compound & case & method & remark & result \\
\hline
added lithium atom in borosilicate glass with B:Si = 4:15 & mean over cells' lowest sites & r2SCAN+rVV10 on r2SCAN geometries & not checked against measurements; the glass is a bond-switching model; charge or spin leaves the guest in some cells & (1+/0) thermodynamic transition level above the valence band edge 5.32 eV \\
a-Al$_2$O$_3$ with a surface OH coverage of 7.2 per nm² & reaction O-H* + MoOCl4 → O-MoOCl3* + HCl at a full inhibitor layer of acetylacetone (enol) (bound by Hacac + OH* → C5H7O2* + H2O; 3.6 per nm²), 1.11 nm² cell & r2SCAN+rVV10 & not checked against measurements; from a constrained structure, not a true saddle; one patch of a glass that a learned potential made; the slab has a lower form & E$_{TS}$ relative to the separated reactants 1.18 eV; inhibitor-induced shift in transition-state energy (inhibited minus uninhibited surface, each at its best site) 2.45 eV \\